DFT results

| Formula | Case | Theory | Remark | IR intensity per cell with the field normal to the surface [km/mol] |
|---|---|---|---|---|
| OH-terminated α-cristobalite SiO2(101) with 4.9 single Si-OH groups per nm² | band of the skeletal bend at C bonded to O and Ru (mixed with the skeletal bend at Ru bonded to two C and three O; torsion of OH bonded to Si; the lower in wavenumber of 2 such; one mode per cell) at the reacting site after the step O-Ru(C5H5)(CO)2* + H2O → O-Ru(OH)(CO)2* + CpH (earlier: RuCpEt(CO)2 binds at O-H and loses Et as C2H6), 1.6 nm² cell | r²SCAN+rVV10 | not checked against measurements; the product may have lower forms; less sure, as it couples to atoms that were held | 2.5 |